Calculated properties

When the (100) surface of Li2CdSiSe4 (space group I-4) is calculated with band alignment in G0W0 (on r2SCAN's bands) (remark: about 1.0 eV more on a face of like energy; a learned potential puts a cut that couldn't be used 0.10 J/m² lower), the EA (G0W0) is 2.96 eV and the depth of the G₀W₀ valence band maximum below the water oxidation level at pH 7 is 1.82 eV.